First-principles data

Interstitial P in Si2CN4 (space group Aea2) was studied in DD-RSH-CAM, where its dNN(P–N) at q = +3 equals 1.76 angstrom, its dNN(P–N) at q = +2 equals 1.78 angstrom, its dNN(P–N) at q = +1 equals 1.73 angstrom, its dNN(P–C) at q = 0 equals 1.74 angstrom, its dNN(P–C) at q = -1 equals 1.78 angstrom and its dNN(P–C) at q = -2 equals 1.85 angstrom.